Computed values

## 3C-carborundum [No. 216], cobalt at the silicon position (Co_Si), charge +1
HSE results
remark: from a small supercell, whose images affect the defect strongly
separation between the cobalt atom and each of its 4 nearest carbon atoms: 1.87 angstrom
Co–C stretching force constant for the 4 nearest C neighbors: 9.2 eV/Å²